non-crystalline InGaZnO4 formed by cooling at 270 kelvin per picosecond, O atom (bonded to 3 In at 2.09 to 2.23 Å), defect-free, quenched sample 4; HSE06 on r2SCAN geometries (remark: such values missed their lab check; a learned potential made the glass); ¹⁷O quadrupolar coupling constant C_Q: 3.92 MHz